Simulation summary

compound	symmetry	system	theory	remark	result
clean GaSb(110)	-	etch step *GaBr + HBr(g) → *GaBr-Br + H (on 1 Sb), where Br is shared with Ga (HBr splitting its H-Br bond; once the site has reacted with 1 HBr), 1.58 nm² cell	RPBE//r²SCAN+rVV10	not checked against measurements; a barrierless path may exist; a higher saddle may lie on the way; the molecule first splits at other atoms; the saddle covers only a later part of the step	activation barrier (from the start of the path) 0.69 eV; transition-state energy (relative to the separated reactants) 0.13 eV
uncovered (110) face of molybdenum	-	surface Mo atom (bonded to 10 Mo, and to F of the adsorbate; level with the adsorbate-free surface's top heavy atom; one of 5 alike) beside reacted SF4 (split into S (on Mo) and 4 × F (on Mo)), coverage 0.89 per nm²	RPBE ΔSCF on r²SCAN+rVV10 geometries	its lab check passed, but had no case like this; other products may be lower	core-level Mo 3d5/2 binding energy (from the Fermi level, calibrated to one measured line) 227.80 eV; core-level Mo 3d5/2 binding-energy shift (relative to the substrate's own line) -0.09 eV
MeCpH adsorbed on Hf/N-terminated HfN(100)	-	MeCpH: 1-methylcyclopentadiene	rev-vdW-DF2	this method missed its lab check on binding energies	harmonic free energy of adsorption at 10 Pa (200 °C) -0.30 eV; harmonic free energy of adsorption at 10 Pa (300 °C) -0.01 eV; harmonic free energy of adsorption at 10 Pa (400 °C) 0.27 eV
sapphire (Al₂O₃)	-	pair made of an O vacancy and Hf incorporated on the Al sublattice (VO–HfAl), charge 0, spin 1/2, about C1 symmetry, nucleus: O with 4 Al at 1.86 to 2.02 Å, 3.01 Å from the atom with the most spin	r²SCAN on HSE06 geometries	-	quadrupole coupling eQVzz/h of ¹⁷O 2.52 MHz; net spin on the atom (in its Voronoi cell) 0.030 electrons
HCOOH* → COOH* + H* on Ru(0001) precovered with 5.9 CH₃/nm²	-	1.02 nm² cell	optB88-vdW//rev-vdW-DF2	the same calculation in rev-vdW-DF2 missed its lab check on clean surfaces' barriers	activation barrier from the adsorbed reactant 0.48 eV; reverse activation barrier from the separately adsorbed products 1.28 eV; energy of the transition state less that on the clean surface, both relative to the gas 0.13 eV
HfO₂(-111) (monoclinic, clean surface)	-	reacted HI (split into I (on Hf) and H (on O)), coverage 0.76 per nm²	r²SCAN on r²SCAN+rVV10 geometries	other products may be lower	shift of the vacuum level by the adsorbate (relative to the adsorbate-free surface) 0.27 eV
MoN	Pnma, No. 62	interstitial Au (Auᵢ)	PBEsol on r²SCAN geometries	not checked against measurements; the perfect host can distort, which makes this less sure; it pushes an atom of N off its site	solution energy (against bulk Au) 9.08 eV
monoclinic ZrO2	P21/c	Si on Zr's site next to Sr on Zr's site, charge -1, spin 1/2, about C1 symmetry, nucleus: Zr with 7 O at 2.08 to 2.27 Å, 2.27 Å from the atom with the most spin	HSE	this charge is never the stable one; the isotropic part lacks core polarization	axial ⁹¹Zr hyperfine coupling b (A∥ = a + 2b) -0.41 MHz
F at the Σ5 (001) twist grain boundary in fcc Cu	-	substituting for Cu 0.6 Å from the boundary plane, one solute atom per 0.64 nm²	r²SCAN	this method missed its lab check	segregation energy from a substitutional site in bulk Cu (negative if bound) -0.75 eV
RuF5 adsorbed on Ru/Si-terminated CsCl-type RuSi(110) precovered with 7.2 CH3 per nm²	-	0.97 nm² cell	r²SCAN+rVV10//rev-vdW-DF2	the same calculation in rev-vdW-DF2 missed its lab check on clean surfaces; the surface itself rearranges; the layer rearranges into a higher form than its reference, and a lower one may exist	adsorption energy (negative if bound) -3.44 eV
rutile TiO2 with 1 Lu for Ti and 1 interstitial H in 16 formula units	-	lowest arrangement found, stress-free, space group P1, the ideal rutile cell's axes a ≤ b	r²SCAN+rVV10	not checked against measurements; the rutile cell can't hold a distortion that may lower it	lattice constant a 4.580 Å; lattice constant b 4.653 Å; lattice constant c 2.982 Å; volume per formula unit 31.77 Å³; largest deviation of a cell angle from 90° 0.8 degrees
layered hexagonal (held flat) AlN with Zn on 16.7% of the cation sites and Si on 16.7% of the cation sites	-	clamped to the wurtzite phase's (0001) plane at -2% biaxial strain, one quasi-random Al32Zn8Si8N48 cell	r²SCAN+rVV10	-	mean Bader charge of Al 2.51 e; mean Bader charge of Zn 1.11 e; mean Bader charge of Si 3.15 e; mean Bader charge of N -2.39 e
uncovered (110) face of tungsten	-	Al atom (in C2H6Al; bonded to 2 C, and to 4 W of the surface) of the adsorbed product of the step AlHMe2 → AlMe2* + H*, coverage 0.88 per nm²	r²SCAN ΔSCF on r²SCAN+rVV10 geometries	not checked against measurements; the product may have lower forms	core-level Al 2p3/2 binding-energy shift (relative to Al bonded to H and 2 C in gaseous AlHMe2, after adding the adsorbate-free surface's work function) -2.65 eV; initial-state part of the Al 2p3/2 shift (relative to Al bonded to H and 2 C in gaseous AlHMe2, after adding the adsorbate-free surface's work function) 0.75 eV; final-state (screening) part of the Al 2p3/2 shift (relative to Al bonded to H and 2 C in gaseous AlHMe2, after adding the adsorbate-free surface's work function) -3.40 eV
GaInZnO₄	R3m, No. 160	Na incorporated on the In sublattice (NaIn), ordered model, neutral, 1e20 defects/cm³, averaged over directions	HSE06 (partly with r²SCAN force constants) + T-matrix and Boltzmann transport	the same calculation in r2SCAN missed its lab check; the real, disordered material conducts heat much less well	lattice thermal conductivity at 300 K (with only the defect's mass change) 22.9 W/(m K); lattice thermal conductivity at 300 K (with only the defect's force-constant change) 16.2 W/(m K)
O vacancy near the SiO₂/Si₀.₅Ge₀.₅(001) interface, with Si₀.₅Ge₀.₅ strained to Si	-	0.4 Å into the amorphous SiO2 from interface 1, at a site bonded to 2 Si, Fermi level at the VBM of Si0.5Ge0.5, against O2 molecules	HISS	one site in one model; not checked against measurements	formation energy (charge +2) 8.14 eV; formation energy (charge +1) 8.10 eV; formation energy (charge 0) 5.25 eV
adsorbed SiCl₄ on the silicon-terminated (10-12) surface of TaSi₂ already bearing 6.5 CH₃ per square nanometer	-	1.53 nm² cell	optB88-vdW//rev-vdW-DF2	the same calculation in rev-vdW-DF2 missed its lab check on clean surfaces; the surface itself rearranges	adsorption energy (negative if bound) -0.50 eV; change in adsorption energy from the clean surface (positive if weaker) 0.03 eV
Ni at the coincidence interface of Ir(111) with cubic (3C) SiC(111) terminated by Si	-	substituting on the most compressed Ir site, one solute atom per 0.77 nm², matched at 4:3 surface cells, rotated by 30°, SiC strained by 1.9% and 1.9%	r²SCAN	not checked against measurements; an idealized interface, with no sites tried inside the SiC	segregation energy from a substitutional site in bulk Ir (negative if bound) -0.02 eV
the aqueous cleavage of the Si-N bond of Si(NH2)3-NH2 (a cluster model of silicon nitride) by HF	-	6 further explicit waters, etchant at 1 mol/L, associative path	PBE0-D3(BJ)/SMD//B3LYP-D4	this method missed its lab check; the change with temperature is unreliable; ωB97M-V's Si-N barriers are far below those from measured etch rates	log10 of the Eyring rate per bond in s⁻¹ (80 °C, 1 mol/L of etchant) 8.5
β-Si3N4	P63/m	Hf on Si's site next to Si on N's site, in its lowest form at each charge	HSE	the pair may not be bound; not checked against measurements	transition level above valence band (-1/-2) 4.65 eV; pressure coefficient of the transition level's height above the valence band (-1/-2) 2 meV/GPa; pressure coefficient of the transition level's depth below the conduction band (-1/-2) 12 meV/GPa
bimolecular gas-phase exchange SiF₄ + TiCl₄ → SiClF₃ + TiCl₃F	-	-	PBE0-D3(BJ)//ωB97X-D3(BJ)	not checked against measurements	reaction enthalpy at 298 K 29.4 kJ/mol
diamond cubic Si	-	substitutional Be (BeSi), charge -1, spin 1/2, about Cs symmetry, nucleus: Si with 1 Be at 2.33 Å and 3 Si at 2.35 to 2.36 Å, with the most spin	DD-PBE0 on HSE06 geometries	probably depends on the cell's size; the isotropic part lacks core polarization	isotropic ²⁹Si hyperfine coupling a -70.6 MHz; axial ²⁹Si hyperfine coupling b (A∥ = a + 2b) -20.5 MHz
O vacancy whose neighbors include 2 N in place of 2 O, near the interface of a-SiO₂ on a-InGaZnO₄	-	0.3 Å into the amorphous SiO2 from interface 1	TASK	one site in one model; involves a charge at which two N have bonded as N2 or its anion; the defect moves or rebonds away from this site; includes a wider rearrangement of the stack; an unsure charge correction; the same calculation in HSE06 missed its lab check	transition level above valence band of amorphous InGaZnO4 (+6/+4) 0.32 eV; transition level above valence band of amorphous InGaZnO4 (+4/0) 1.02 eV
OH-terminated amorphous SiO₂ (4.1 OH nm⁻²)	-	band of the bend of OH bonded to Si (the highest in wavenumber of 3 such; one mode per cell), 1.5 nm² cell	rev-vdW-DF2	such values missed their lab check in r2SCAN+rVV10; one small patch, and a learned potential made the glass	harmonic wavenumber 1143 cm-1
Ge	Fd-3m, No. 227	ordered alloy with beryllium at a site fraction x = 1/16 on the germanium sublattice, neutral Ge15Be cell of symmetry F-43m, in shear on (111) along [11-2], other stresses relaxed	GGA-PBEsol	not checked against measurements; earlier instabilities weren't tested	ideal shear strength (first peak of the true stress) 4.79 GPa; engineering shear strain at the peak stress 33.4 %; change in the ideal shear strength from the pure host's 1.2 %